compound & case & theory & remark & ground-state IAO charge of In [e] \\
\hline
bilayer of a-HfO2 on top of a-In3GaZn2O8 & In atom (bonded to 5 O at 2.09 to 2.17 Å; 2.3 Å from the defect's centre; 1.8 Å into the amorphous In3GaZn2O8 from the interface) at an O vacancy (charge +2; 0.4 Å into the amorphous HfO2 from the interface) in a stack & HSE06 & one small model of the interface; includes a wider rearrangement of the stack; atoms move off their sites & 1.18 \\
bilayer of a-Al2O3 on top of a-In3GaZn2O8 & In atom (bonded to 1 H at 2.05 Å and 5 O at 2.09 to 2.30 Å; bonded to the added H; 1.1 Å into the amorphous In3GaZn2O8 from the interface) at an O vacancy with added H (charge +1; 0.8 Å into the amorphous In3GaZn2O8 from the interface) in a stack & HSE06 & one small model of the interface & 1.18 \\
bilayer of a-HfO2 on top of a-InGa3Zn2O8 & In atom (bonded to 6 O at 2.01 to 2.42 Å; 2.7 Å from the defect's centre; 2.6 Å into the amorphous InGa3Zn2O8 from the interface) at an O vacancy with added N (charge +5; 0.3 Å into the amorphous InGa3Zn2O8 from the interface) in a stack & HSE06 & one small model of the interface; includes a wider rearrangement of the stack; atoms move off their sites & 1.20 \\